Calculated properties

| formula | space group | theory | result |
|---|---|---|---|
| Sc2S3 | P-1 | r2SCAN | mean Bader charge (Sc) 1.88 e; mean Bader charge (S) -1.25 e |
| LaNi3GaB | P6/mmm | r2SCAN | mean Bader charge (La) 1.36 e; mean Bader charge (Ni) -0.32 e; mean Bader charge (Ga) -0.05 e; mean Bader charge (B) -0.36 e |
| As5La4Y | I4/m, no. 87 | r²SCAN+rVV10 | mean Bader charge (La) 1.67 e; mean Bader charge (Y) 1.84 e; mean Bader charge (As) -1.71 e |
| Li4V2(HPO4)3(PO4) | P1 | r²SCAN+U | mean Bader charge (Li) 0.91 e; mean Bader charge (V) 1.86 e; mean Bader charge (H) 0.65 e; mean Bader charge (P) 3.88 e; mean Bader charge (O) -1.55 e |
| MoO3Sr | P-1, no. 2 | r²SCAN+U | mean Bader charge (Sr) 1.63 e; mean Bader charge (Mo) 2.33 e; mean Bader charge (O) -1.32 e |
| K3CoBr6 | P21/c | r²SCAN+U+rVV10 | mean Bader charge (K) 0.85 e; mean Bader charge (Co) 1.27 e; mean Bader charge (Br) -0.63 e |
| CRu2SiY | Cmcm, no. 63 | r2SCAN | mean Bader charge (Y) 1.85 e; mean Bader charge (Ru) -0.42 e; mean Bader charge (Si) 0.19 e; mean Bader charge (C) -1.19 e |
| AlAuCu | C2/m, no. 12 | r2SCAN | mean Bader charge (Cu) -0.03 e; mean Bader charge (Au) -1.86 e; mean Bader charge (Al) 1.89 e |
| F9Fr3Hg2Pb | P-3m1, no. 164 | r2SCAN | mean Bader charge (Fr) 0.94 e; mean Bader charge (Pb) 1.60 e; mean Bader charge (Hg) 1.29 e; mean Bader charge (F) -0.78 e |
| AsAuTe2 | P4/mmm, no. 123 | r²SCAN+rVV10 | mean Bader charge (Au) -0.24 e; mean Bader charge (As) -0.07 e; mean Bader charge (Te) 0.16 e |
| C8H16N4S2 | C2/c, no. 15 | r²SCAN+rVV10 | mean Bader charge (C) 0.31 e; mean Bader charge (H) 0.14 e; mean Bader charge (N) -1.19 e; mean Bader charge (S) 0.00 e |
| MgHfZr6 | P4/mmm | r2SCAN | mean Bader charge (Mg) 1.40 e; mean Bader charge (Hf) -0.39 e; mean Bader charge (Zr) -0.17 e |